DFT results

[r2SCAN+rVV10] amorphous SiAlBTiOx (Si:Al:B:Ti = 55:27:11:7) (remark: a learned potential made the glass; the cells have voids): electronic dielectric constant = 2.42, static dielectric constant = 5.16
[r2SCAN+rVV10] amorphous Si-Zr-La-O-N (cation ratio Si:Zr:La = 66:19:15, N/(N+O) = 0.59) (remark: a learned potential made the glass): electronic dielectric constant = 4.27, static dielectric constant = 14.5
[r2SCAN+rVV10] amorphous HfSiO4 (remark: a learned potential made the glass): electronic dielectric constant = 3.09, static dielectric constant = 9.43
[r2SCAN+rVV10] amorphous Hf91Zr9 oxynitride with 46% N (remark: a learned potential made the glass): electronic dielectric constant = 5.97, static dielectric constant = 25.8